DFT results

Task: estimate the WC result for PtPd<sub>2</sub> in Cmcm, #63.
Answer: relative energy vs. I4/mmm ordering -5.232 meV per atom

Task: estimate the r2SCAN+rVV10 result for Hf<sub>2</sub>NbN<sub>3</sub> in Cmcm, #63 (remark: doubtful: it includes the strain energy of another functional's geometry).
Answer: relative energy vs. I4/mmm ordering 8.673 meV per atom

Task: estimate the hybrid DFT (HSE06) result for Sc<sub>3</sub>AlN<sub>4</sub> in Pmmm, #47 (remark: doubtful: it includes the strain energy of another functional's geometry).
Answer: relative energy vs. I4/mmm ordering -16.60 meV per atom

Task: estimate the PBEsol0 result for Pb<sub>4</sub>S<sub>3</sub>Se in Pmmm, #47 (remark: doubtful: it includes the strain energy of another functional's geometry).
Answer: relative energy vs. I4/mmm ordering -1.320 meV per atom

Task: estimate the DFT-PBE result for YSc<sub>2</sub>InN<sub>4</sub> in I-4m2, #119 (remark: doubtful: it includes the strain energy of another functional's geometry).
Answer: relative energy vs. I4/mmm ordering -20.49 meV per atom

Task: estimate the EAM (force field) result for Zr<sub>2</sub>Ag in Cmcm, #63 (remark: doubtful: it relaxed to a cell whose proportions differ from the given one's by over 8%).
Answer: relative energy vs. I4/mmm ordering -0.324 meV per atom

Q: What does PBEsol0 give for Pb<sub>3</sub>STe<sub>2</sub> in I4/mmm, #139 (ordered I4mm structure) (remark: doubtful: it includes the strain energy of another functional's geometry)?
A: The relative energy vs. I4/mmm ordering is -0.021 meV per atom.

Q: What does DFT (LDA) give for Ti<sub>2</sub>NbN<sub>3</sub> in Cmcm, #63 (remark: doubtful: it includes the strain energy of another functional's geometry)?
A: The relative energy vs. I4/mmm ordering is -7.451 meV per atom.

Task: estimate the PBE0 result for Sn<sub>3</sub>SSe<sub>2</sub> in Cmcm, #63 (remark: doubtful: it includes the strain energy of another functional's geometry).
Answer: relative energy vs. I4/mmm ordering -1.052 meV per atom